First-principles data

[r²SCAN+rVV10] AuBaC8 (space group Pmmm): bulk modulus = 117 GPa
[DFT-r2SCAN] TaScO4 (space group I41md): bulk modulus = 213 GPa
[DFT-r2SCAN] Pt3Ni2La (space group P6/mmm): bulk modulus = 171 GPa
[DFT-r2SCAN] Mg3RuGa2 (space group Immm): bulk modulus = 78 GPa
[DFT-r2SCAN] Nb8FeSi3 (space group P422): bulk modulus = 191 GPa
[DFT-r2SCAN] scheelite-type ReNaO4: bulk modulus = 32 GPa
[DFT-r2SCAN] Ti4NiS8 (space group F-43m): bulk modulus = 81 GPa
[r²SCAN+rVV10] ZrHfGe2SbTe (space group P4/nmm): bulk modulus = 101 GPa
[DFT-r2SCAN] NiCr3Ru4(BO3)8 (space group P1): bulk modulus = 210 GPa
[DFT-PBEsol] La3Ca2Ge3 (space group P63/mcm): bulk modulus = 50 GPa
[r²SCAN+rVV10] Bi4TeSe5 (space group P-3m1): bulk modulus = 33 GPa
[DFT-r2SCAN] PuBO3 (space group R-3c): bulk modulus = 132 GPa